First-principles data

PET-OMat-S (machine-learned potential) gives SrZr2Pt2 (I4/mmm) (remark: without LO-TO splitting) a maximum zone-center phonon frequency (no LO-TO splitting) of 211 cm^-1.